First-principles data

* iron monoboride (FeB) (space group No. 62), (001) face, 5.9 Å slab: revPBE magnetic moment 0.87 μB/atom
* cobalt (Co), thin film exposing the (0001) face, ~14 Å thick, outermost Co replaced by Ni: r²SCAN magnetic moment 1.54 μB/atom
* ordered NiCl1.5Br0.5 (space group No. 12), freestanding sheet, 1-layer: rev-vdW-DF2 magnetic moment 0.67 μB/atom
* Fe3Ga, thin film exposing the (111) face, ~8 Å thick, outermost Fe replaced by Mn: LDA magnetic moment 2.04 μB/atom
* As2CrO6 (space group No. 162): PBEsol (remark: doubtful) magnetic moment 0.44 μB/atom
* FeI2 (space group P-3m1), sheet, 3 layers: rVV10 magnetic moment 1.33 μB/atom
* (111)-oriented bcc iron surface, 6.5 Å slab: PBE magnetic moment 2.57 μB/atom
* MnS2 (space group Fd-3m), (001) surface, 7.0 Å film: PBEsol magnetic moment 0.88 μB/atom